loss of one O atom from adsorbed MoO(CH2CHCH2) to the Mo(111) surface, leaving Mo(CH2CHCH2)* and O*
functional: harmonic transition-state theory on rev-vdW-DF2
remark: this method missed its lab check on barriers
log10 of the forward rate constant in s⁻¹ at 200 °C: 5.3
log10 of the forward rate constant in s⁻¹ at 300 °C: 6.8
log10 of the forward rate constant in s⁻¹ at 400 °C: 7.8
log₁₀(k_−1/s⁻¹), reverse step, per site with θ = 1 for each reacting adsorbate, T = 300 °C: 7.8

Ir(acac)(CO)2* → Ir(CO)2* + acac* on Ir(211) with 7.7 CO nm⁻² preadsorbed, 1.82 nm² cell, acac: acetylacetonate
functional: harmonic transition-state theory on optB88-vdW//rev-vdW-DF2
remark: the same calculation in rev-vdW-DF2 missed its lab check on clean surfaces' barriers; an adsorbed state may be short-lived; it may split as it lands; may be too fast, as any rise to the separated fragments isn't counted
log10 of the forward rate constant in s⁻¹ at 200 °C: 11.7
log10 of the forward rate constant in s⁻¹ at 300 °C: 12.1
log10 of the forward rate constant in s⁻¹ at 400 °C: 12.3

the reaction N2H4* → 2 NH2* on Rh(100)
functional: harmonic transition-state theory on optB88-vdW//rev-vdW-DF2
remark: the same calculation in rev-vdW-DF2 missed its lab check on barriers
log10 of the forward rate constant in s⁻¹ at 200 °C: 10.5
log10 of the forward rate constant in s⁻¹ at 300 °C: 11.0
log10 of the forward rate constant in s⁻¹ at 400 °C: 11.4
log₁₀(k_−1/s⁻¹), reverse step, per site with θ = 1 for each reacting adsorbate, T = 300 °C: -6.0
base-10 logarithm of the reactive sticking coefficient at 300 °C: 0.0

reaction Ni(iPr-amd)2* → Ni(CH3CH(CH3)NC(CH3)NC(CH3)CH3)(iPr-amd)* + H* on Al/Ni-terminated NiAl(110) precovered with 8.5 H per nm², 1.64 nm² cell, iPr-amd: N,N'-diisopropylacetamidinate
functional: harmonic transition-state theory on rev-vdW-DF2
remark: this method missed its lab check on clean surfaces' barriers; the barrier may be far too high, as the path may not begin at the reactant's lowest pose; the surface itself rearranges; may be too fast, as any rise to the separated fragments isn't counted
log10 of the forward rate constant in s⁻¹ at 200 °C: 7.0
log10 of the forward rate constant in s⁻¹ at 300 °C: 8.2
log10 of the forward rate constant in s⁻¹ at 400 °C: 9.0

reaction Ru(C6H6)(tmm)* → Ru(cyclo[CCHCHCHCHCH])(tmm)* + H* on Ru(0001) precovered with 7.5 NH per nm², 1.59 nm² cell, tmm: trimethylenemethane
functional: harmonic transition-state theory on rev-vdW-DF2
remark: this method missed its lab check on clean surfaces' barriers; the layer has a lower arrangement that the search missed; the barrier may be too high, as the path starts above the reactants' lowest state; may be too fast, as any rise to the separated fragments isn't counted
log10 of the forward rate constant in s⁻¹ at 200 °C: 7.4
log10 of the forward rate constant in s⁻¹ at 300 °C: 8.3
log10 of the forward rate constant in s⁻¹ at 400 °C: 9.0

the reaction SiHCl3* → SiCl3* + H* on Si-terminated CoSi2(111) precovered with 2.7 Me-amd per nm², 1.49 nm² cell, Me-amd: N,N'-dimethylacetamidinate
functional: harmonic transition-state theory on RPBE//rev-vdW-DF2
remark: the layer has a lower arrangement that the search missed; the barrier may be too low, as DFT didn't follow the whole path; may be too fast, as any rise to the separated fragments isn't counted; the reactant is unbound in this method, so this means little
log10 of the forward rate constant in s⁻¹ at 200 °C: 3.4
log10 of the forward rate constant in s⁻¹ at 300 °C: 5.1
log10 of the forward rate constant in s⁻¹ at 400 °C: 6.3

Al(CH3)3Br* dissociation to Al(CH3)3* + Br* on the (110) face of Al-terminated D0₂₃ (ZrAl3-type) ZrAl3
functional: harmonic transition-state theory on r²SCAN+rVV10//rev-vdW-DF2
remark: the same calculation in rev-vdW-DF2 missed its lab check on barriers; only an estimate, as no saddle converged
log10 of the forward rate constant in s⁻¹ at 200 °C: 11.0
log10 of the forward rate constant in s⁻¹ at 300 °C: 11.2
log10 of the forward rate constant in s⁻¹ at 400 °C: 11.3
log₁₀(k_−1/s⁻¹), reverse step, per site with θ = 1 for each reacting adsorbate, T = 300 °C: 5.2

the reaction Ru(C6H6)(chd)* → Ru(C6H6)* + chd* on Al/Ru-terminated RuAl(110), chd: 1,3-cyclohexadiene
functional: harmonic transition-state theory on optB88-vdW//rev-vdW-DF2
remark: the same calculation in rev-vdW-DF2 missed its lab check on barriers; the path may rise further; only an estimate, as no saddle converged
log10 of the forward rate constant in s⁻¹ at 200 °C: -1.0
log10 of the forward rate constant in s⁻¹ at 300 °C: 1.4
log10 of the forward rate constant in s⁻¹ at 400 °C: 3.0
log₁₀(k_−1/s⁻¹), reverse step, per site with θ = 1 for each reacting adsorbate, T = 300 °C: -19.8
base-10 logarithm of the reactive sticking coefficient at 300 °C: -6.8

reaction Al(N(CH3)2)3Cl* → Al(N(CH3)2)3* + Cl* on Al/Cu-terminated θ-CuAl2(101)
functional: harmonic transition-state theory on r²SCAN+rVV10//rev-vdW-DF2
remark: the same calculation in rev-vdW-DF2 missed its lab check on barriers; the surface itself rearranges
log10 of the forward rate constant in s⁻¹ at 200 °C: 5.4
log10 of the forward rate constant in s⁻¹ at 300 °C: 6.9
log10 of the forward rate constant in s⁻¹ at 400 °C: 8.0

formation of cyclo[CCCHCHCH]* and H* from cyclo[CCHCHCHCH]* on the Sc/Si-terminated ScSi(010) slab (bulk axes c < a < b)
functional: harmonic transition-state theory on rev-vdW-DF2
remark: this method missed its lab check on barriers
log10 of the forward rate constant in s⁻¹ at 200 °C: 2.5
log10 of the forward rate constant in s⁻¹ at 300 °C: 4.4
log10 of the forward rate constant in s⁻¹ at 400 °C: 5.8
log₁₀(k_−1/s⁻¹), reverse step, per site with θ = 1 for each reacting adsorbate, T = 300 °C: 3.9